{"formula": "VMnInBr₆", "sg": "P312", "xc": "r2SCAN meta-GGA", "density of states within about 0.2 eV of the Fermi level [states/eV per atom]": 0.394, "spin polarisation near the Fermi level [%]": 84.45, "largest spin moment on one atom [μB]": 4.540}
{"formula": "Ni₂Nb", "sg": "Cmcm", "case": "+1.6% isotropic strain within the (001) plane", "xc": "DFT-LDA", "density of states within about 0.2 eV of the Fermi level [states/eV per atom]": 0.862}
{"formula": "GaAl3N3As", "sg": "P3m1", "xc": "HSE06 hybrid DFT", "density of states within about 0.2 eV of the Fermi level [states/eV per atom]": 0.050}
{"formula": "MoHf₂VC₄", "sg": "Pmmm", "xc": "mBEEF", "density of states within about 0.2 eV of the Fermi level [states/eV per atom]": 0.423}